Computed values

With revTPSS, we obtain for monoclinic SrMg$_2$Zn$_2$O$_5$ [C2/m] (remark: doubtful: it includes the strain energy of another functional's geometry) a heat of formation of -2.12 eV atom⁻¹.
With GGA-PBEsol, we obtain for monoclinic V$_3$Si$_5$Ge [C2] a heat of formation of -0.51 eV atom⁻¹.
With HSE, we obtain for monoclinic Sc$_5$GeS$_5$ [C2/m] a heat of formation of -1.94 eV atom⁻¹.
Calculations on monoclinic LaP$_2$ (lanthanum diphosphide) [Cc] with HSE (remark: doubtful: it includes the strain energy of another functional's geometry) yield a heat of formation of -1.25 eV atom⁻¹.
With GGA-PBEsol, we obtain for tetragonal SrRuNiSi$_2$ [I$\bar{4}$m2] a heat of formation of -0.65 eV atom⁻¹.
With HSE, we obtain for V6IrAu [Pm-3] a heat of formation of -0.32 eV atom⁻¹.
With r²SCAN, we obtain for tetragonal Ca$_4$AuZn [P4/mmm] a heat of formation of -0.38 eV atom⁻¹.
Calculations on monoclinic MnPt$_2$Pd$_6$ [C2/m] with HSE (remark: not the ground state; doubtful: it includes the strain energy of another functional's geometry) yield a heat of formation of -0.30 eV atom⁻¹.
Calculations on triclinic Ti$_2$PdS$_6$ [P$\bar{1}$] with rVV10 yield a heat of formation of -0.98 eV atom⁻¹.
With r²SCAN, we obtain for HoVO4 [I41/amd] a heat of formation of -3.19 eV atom⁻¹.
Calculations on hexagonal ZrZn$_3$ [P6$_3$/mmc] with MS-B86bl (remark: doubtful: it includes the strain energy of another functional's geometry) yield a heat of formation of -0.31 eV atom⁻¹.
Calculations on orthorhombic ordered In$_{0.2}$Al$_{0.8}$As$_{0.2}$P$_{0.8}$ [Imm2] with HSE yield a heat of formation of -0.63 eV atom⁻¹.
With PET-MAD-S 1.6 (machine-learned potential), we obtain for monoclinic NbMo$_3$W$_2$CN$_5$ [Pm] a heat of formation of -0.49 eV atom⁻¹.
With HSE, we obtain for orthorhombic Mo$_2$CoB$_2$ [Immm] (remark: doubtful: it includes the strain energy of another functional's geometry) a heat of formation of -0.38 eV atom⁻¹.
Calculations on La3Rh2NiSn3 [P-62m] with HSE (remark: doubtful: it includes the strain energy of another functional's geometry) yield a heat of formation of -0.95 eV atom⁻¹.
Calculations on monoclinic ordered GaTe$_{0.25}$Se$_{0.5}$S$_{0.25}$ [Pm] with HSE06+D3(BJ) (remark: doubtful: it includes the strain energy of another functional's geometry) yield a heat of formation of -0.61 eV atom⁻¹.